Calculations on Sn₂Pb₂SeTe₃ in R3m with hybrid DFT (HSE06) (remark: doubtful) yield a hole mass (harmonic mean over directions) of 0.080 m_e.

With DFT (PBEsol), we obtain for AgCuZnPbSe₄ in I-4 a density of states within about 0.2 eV of the Fermi level of 0.309 states/eV per atom.

Calculations on barium zirconate (BaZrO₃) in I4/mcm ([110], [001] shear strain component = +1.5%) with DFT (r2SCAN) yield a mean distance to the nearest neighbour of 2.264 Å, a shortest distance from Zr to its first shell of neighbours of 2.103 Å and a longest distance from Zr to its first shell of neighbours of 2.104 Å.

With TM, we obtain for Ti₃Mo₃IrAl in R3 a density of states within about 0.2 eV of the Fermi level of 0.741 states/eV per atom.

Calculations on Cd₂HgZnSe₄ in Cm (biaxial ε_∥ = +0.8%, (001) plane) with rVV10 yield a computed band gap of 0.00 eV.

Calculations on Ta3Nb3As3Sb2P in C2 (-0.75% biaxial strain in the (001) plane) with r2SCAN+SOC yield an energy relative to the unstrained cell of 2.467 meV/atom and a mean in-plane stress, positive in tension of -2.900 GPa.

With HSE06+D3, we obtain for indium monosulfide (InS) in R-3m ([11-20], [0001] shear strain component = +3%) a computed band gap of 1.75 eV. Experiment gives unstrained InS (orthorhombic, Pnnm) a band gap of 1.9 eV.

With AK13, we obtain for MgCu₂HfTe₄ in I-42m a mean electron mass of 0.57 electron masses.